Simulation summary

HfWN2 (space group P-6) / DFT (PBE) / average DOS within approximately ±0.4 eV of the Fermi level: 0.162 states/eV per atom
SnO (space group Pmn2_1), 2D sheet, 1-layer / PBE+D3(BJ) / E_vac − E_CBM: 2.85 eV [measured: SnO (P4/nmm): electron affinity 3.8 eV (printed film about 4 nm thick, UPS)]